First-principles data

Crystal, Case, Functional, GeCl kinetic energy perpendicular to the surface at 168.67 fs [eV], GeCl kinetic energy perpendicular to the surface at 213.33 fs [eV]
(2×1)-reconstructed germanium (100) surface with one chlorine atom bonded to each dimer atom, "recoil ejection of GeCl from the surface, kick along the outward normal to the group GeCl as a whole, which has 3 Ge-Ge bonds to the surface and whose Ge lies 2.03 Å below the highest atom, 1.28 nm² cell at 0 K, one trajectory after a recoil of 6.496 eV", r2SCAN molecular dynamics, 0.92, 0.68